DFT results

r²SCAN+rVV10 predicts that C₁₃H₁₄O₅ (P2₁) has a pressure coefficient of the band gap dE_g/dP of -104 meV/GPa, a calculated band-gap deformation potential dE_g/d ln V of 1.46 eV, a calculated volume deformation potential of the minimum direct band gap of 1.15 eV and a bulk modulus of 14.0 GPa.
In the lab, NaAlSiO4 (calcium ferrite type, Pnma) shows a bulk modulus of 185 GPa (third-order Birch-Murnaghan fit, K0 and K0' both refined, X-ray diffraction). r2SCAN predicts that cubic carnegieite NaAlSiO₄ has a pressure coefficient of the band gap dE_g/dP of 58.0 meV/GPa, a calculated band-gap deformation potential dE_g/d ln V of -4.56 eV, a calculated volume deformation potential of the minimum direct band gap of -4.82 eV and a bulk modulus of 78.7 GPa.
r2SCAN gives Ag₅PdF₈ (I4̄) a pressure coefficient of the band gap dE_g/dP of 3.1 meV/GPa, a calculated band-gap deformation potential dE_g/d ln V of -0.20 eV, a calculated volume deformation potential of the minimum direct band gap of -0.34 eV, a log-log slope of magnetic moment versus volume of 0.03 and a bulk modulus of 64.0 GPa.
r2SCAN gives AlTaO₄ (P2₁/c) a pressure coefficient of the band gap dE_g/dP of 2.5 meV/GPa, a calculated band-gap deformation potential dE_g/d ln V of -0.59 eV, a calculated volume deformation potential of the minimum direct band gap of -0.59 eV and a bulk modulus of 232 GPa.
r2SCAN gives KBS4O14 (Cc) a pressure coefficient of the band gap dE_g/dP of 53.9 meV/GPa, a calculated band-gap deformation potential dE_g/d ln V of -0.66 eV, a calculated volume deformation potential of the minimum direct band gap of -0.73 eV and a bulk modulus of 12.3 GPa.
r2SCAN gives BaTeF₆ (Fdd2) a pressure coefficient of the band gap dE_g/dP of 8.6 meV/GPa, a calculated band-gap deformation potential dE_g/d ln V of -0.29 eV, a calculated volume deformation potential of the minimum direct band gap of -0.03 eV and a bulk modulus of 33.9 GPa.
r2SCAN predicts that BaAlNbO₅ (C2/c) has a pressure coefficient of the band gap dE_g/dP of 25.9 meV/GPa, a calculated band-gap deformation potential dE_g/d ln V of -3.29 eV, a calculated volume deformation potential of the minimum direct band gap of -3.15 eV and a bulk modulus of 127 GPa.
r2SCAN predicts that delafossite SmCuO₂ (remark: 4f levels left out) has a pressure coefficient of the band gap dE_g/dP of 4.0 meV/GPa, a calculated band-gap deformation potential dE_g/d ln V of -0.49 eV, a calculated volume deformation potential of the minimum direct band gap of -0.36 eV and a bulk modulus of 120 GPa.
r2SCAN predicts that Cs₂RbLaF₆ (P2₁/c) has a pressure coefficient of the band gap dE_g/dP of 113 meV/GPa, a calculated band-gap deformation potential dE_g/d ln V of -3.20 eV, a calculated volume deformation potential of the minimum direct band gap of -3.20 eV and a bulk modulus of 28.3 GPa.
r²SCAN+U predicts that Mn(BF₄)₂ (Pnma) has a pressure coefficient of the band gap dE_g/dP of -42.5 meV/GPa, a calculated band-gap deformation potential dE_g/d ln V of 1.70 eV, a calculated volume deformation potential of the minimum direct band gap of 1.71 eV, a log-log slope of magnetic moment versus volume of 0.00 and a bulk modulus of 40.1 GPa.
r²SCAN+rVV10 predicts that C₁₆H₂₈Cl₆MnN₄ (P1̄) has a pressure coefficient of the band gap dE_g/dP of -53.7 meV/GPa, a calculated band-gap deformation potential dE_g/d ln V of 1.03 eV, a calculated volume deformation potential of the minimum direct band gap of 0.95 eV, a log-log slope of magnetic moment versus volume of 0.00 and a bulk modulus of 19.2 GPa.
r2SCAN gives Zn₃(VO)₂(PO₄)₄ (Fmm2) a pressure coefficient of the band gap dE_g/dP of -2.7 meV/GPa, a calculated band-gap deformation potential dE_g/d ln V of 0.13 eV, a calculated volume deformation potential of the minimum direct band gap of 0.04 eV and a bulk modulus of 48.5 GPa.